First-principles data

Q: What does r2SCAN give for tetragonal Ba₄Sn₃O₁₀ in I4/mmm, #139?
A: The percent change of axes for 1 percent of volume (a) is 0.33 and the percent change of axes for 1 percent of volume (c) is 0.35.

Task: estimate the r2SCAN result for tetragonal BaZn₂Al₂ in I4/mmm, #139.
Answer: percent change of axes for 1 percent of volume (a) 0.32 and percent change of axes for 1 percent of volume (c) 0.35

Q: What does r2SCAN give for orthorhombic In₂SiO₅ in Pnnm, #58?
A: The percent change of axes for 1 percent of volume (a) is 0.65, the percent change of axes for 1 percent of volume (b) is 0.20 and the percent change of axes for 1 percent of volume (c) is 0.15.

Q: What does r2SCAN give for marcasite-type iron diselenide?
A: The percent change of axes for 1 percent of volume (a) is 0.33, the percent change of axes for 1 percent of volume (b) is 0.32 and the percent change of axes for 1 percent of volume (c) is 0.35.

Task: estimate the r2SCAN result for orthorhombic SrCaSn₂O₆ in Pmn2₁, #31.
Answer: percent change of axes for 1 percent of volume (a) 0.35, percent change of axes for 1 percent of volume (b) 0.32 and percent change of axes for 1 percent of volume (c) 0.33

Task: estimate the r²SCAN+rVV10 result for rhombohedral MgB in R3̄m, #166 (remark: In frozen waves, with the same functional and other k-points, the mode nearest to the one at 530 cm⁻¹ lies at 558, so that frequency is doubtful).
Answer: percent change of axes for 1 percent of volume (a) 0.27 and percent change of axes for 1 percent of volume (c) 0.46

Task: estimate the r2SCAN result for tetragonal LaAu₂Si₂ in I4/mmm, #139.
Answer: percent change of axes for 1 percent of volume (a) 0.39 and percent change of axes for 1 percent of volume (c) 0.23

Task: estimate the r2SCAN result for orthorhombic ZrCuSi in Pnma, #62.
Answer: percent change of axes for 1 percent of volume (a) 0.37, percent change of axes for 1 percent of volume (b) 0.29 and percent change of axes for 1 percent of volume (c) 0.34

Q: What does r2SCAN give for orthorhombic La₂SiO₄Te in Pbcm, #57?
A: The percent change of axes for 1 percent of volume (a) is 0.23, the percent change of axes for 1 percent of volume (b) is 0.41 and the percent change of axes for 1 percent of volume (c) is 0.36.

Task: estimate the r²SCAN+rVV10 result for rhombohedral Sb₄Te₃ in R3̄m, #166.
Answer: percent change of axes for 1 percent of volume (a) 0.13 and percent change of axes for 1 percent of volume (c) 0.74

Task: estimate the r²SCAN+rVV10 result for rhombohedral HgAsP in R3m, #160.
Answer: percent change of axes for 1 percent of volume (a) 0.13 and percent change of axes for 1 percent of volume (c) 0.74

Q: What does r2SCAN give for YCoC in P42/mmc?
A: The percent change of axes for 1 percent of volume (a) is 0.28 and the percent change of axes for 1 percent of volume (c) is 0.44.